Calculations on orthorhombic BaPdGe$_2$(150) (space group Cmcm) with r²SCAN yield a work function of 3.39 eV.

Calculations on the (111) surface of LiSn (space group Fd-3m) with r²SCAN+rVV10 yield a work function of 2.88 eV.

With r²SCAN, we obtain for hexagonal hafnium digermanide(10$\bar{1}$0) (space group P6$_2$22) a work function of 3.87 eV.

With r²SCAN, we obtain for monoclinic Y$_6$C$_2$O$_2$N(001) (space group C2/m) a work function of 3.86 eV.

With r²SCAN, we obtain for orthorhombic AuSi(010) (space group Pnma) a work function of 4.74 eV.

Calculations on the (110) surface of PdPtB (space group Fdd2) with r²SCAN yield a work function of 4.86 eV.

Calculations on the (101) surface of Cs4O (space group I41/amd) with r²SCAN+rVV10 yield a work function of 1.79 eV.

Calculations on the (100) surface of KPd2Pb2 (space group C2/m) with r²SCAN yield a work function of 2.26 eV.

With r²SCAN, we obtain for cubic Ti$_6$Ga$_2$O(111) (space group Fm$\bar{3}$m) a work function of 4.33 eV.

Calculations on monoclinic La$_3$Mg$_7$Ir$_4$(112) (space group C2/m) with r²SCAN yield a work function of 3.44 eV.

Calculations on tetragonal CoCu$_3$Al$_4$(104) (space group P4/mmm) with r²SCAN yield a work function of 4.62 eV.

Calculations on tetragonal Mg$_4$ZrPd$_{15}$(115) (space group P4/mmm) with r²SCAN yield a work function of 4.53 eV.

With r²SCAN, we obtain for tetragonal Hf$_2$Ga(112) (space group I4/mcm) a work function of 3.65 eV.

Calculations on the (101) surface of Y2C2Te (space group C2/c) with r²SCAN yield a work function of 3.08 eV.

With r²SCAN, we obtain for tetragonal ZrNbN(110) (space group P4/nmm) a work function of 3.70 eV.

Calculations on the (110) surface of Cu3GaTe4 (space group Pmn21) with r²SCAN+rVV10 yield a work function of 5.35 eV.

With r²SCAN+rVV10, we obtain for tetragonal TlCu$_2$Te$_2$(105) (space group I4/mmm) a work function of 4.51 eV.

Calculations on tetragonal distrontium rhodate(001) (space group I4/mmm) with r²SCAN yield a work function of 3.17 eV.

With r²SCAN, we obtain for cubic Nb$_3$Al$_2$N(310) (space group P4$_1$32) a work function of 4.11 eV.

With r²SCAN, we obtain for orthorhombic LaNi$_4$Pt(041) (space group Cmmm) a work function of 3.75 eV.

With r²SCAN, we obtain for CsCl-type iron monosilicide(211) (no spin) a work function of 4.85 eV.

With r²SCAN, we obtain for hexagonal LaPd$_2$Al$_3$(11$\bar{2}$1) (space group P6/mmm) a work function of 3.86 eV.

With r²SCAN, we obtain for cubic Sc$_6$Al$_2$O(311) (space group Fm$\bar{3}$m) a work function of 3.31 eV.

With r²SCAN, we obtain for cubic Sc$_3$NbO(210) (space group Pm$\bar{3}$m) a work function of 3.31 eV.